compound & symmetry & system & theory & remark & result & experimental value \\
\hline
15R-carborundum & R3m, rhombohedral & - & r²SCAN & - & theoretical density 3.22 g cm⁻³; signed distance to the hull of all other phases (positive above) -300 meV per atom; crystal binding energy relative to isolated atoms 6.44 eV per atom & density = 3.21 g/cm³ (15R); SiC (phase not stated): cohesive energy = 6.15 eV per atom \\
Zr$_{16}$Hf$_{4}$O$_{37}$S & P1, triclinic & compare: mixture & RPBE & - & volume V from the Hammer–Hansen–Nørskov functional (RPBE) 12.95 A^3/atom; E$_{form}$ (GGA-RPBE) -3.075 eV per atom & - \\
Mn4GaB4 & Immm & (010) surface & r²SCAN & - & E$_{vac}$ − E$_{F}$ 4.76 eV & - \\
SrLaGaO$_{4}$ (strontium lanthanum gallate) & Cmcm, orthorhombic & hydrogen interstitial defect & r2SCAN, against HSE06's band edges & - & donor ionization energy 1.47 eV; acceptor transition level relative to the valence band maximum 3.36 eV; deepest defect level measured from the nearest band edge 1.47 eV; formation energy of interstitial H⁺ with the Fermi level at the valence band maximum (H$_{2}$ gas reference) -1.78 eV & - \\
CoMn$_{3}$As$_{3}$ & Pnma, orthorhombic & - & r²SCAN & - & heat of formation -0.30 eV per atom & - \\
(103) RhBa$_{2}$H$_{6}$ surface & I4/mmm, tetragonal & another cut & r²SCAN & - & specific surface energy 0.56 J m⁻² & - \\
Ir$_{17}$Co$_{12}$Mn$_{3}$B & P3m1, trigonal & - & r²SCAN & the magnetic order is undecided & largest atomic magnetic moment 3.84 μ_B; spontaneous magnetization 0.00 T; abs(P(E$_{F}$)) 0.00 %; energy of the lowest non-ferromagnetic order relative to the ferromagnetic state -43 meV per magnetic atom & - \\
(041) SnAcGe surface & Cmcm, orthorhombic & - & LDA & - & E$_{vac}$ − E$_{F}$ 3.97 eV & - \\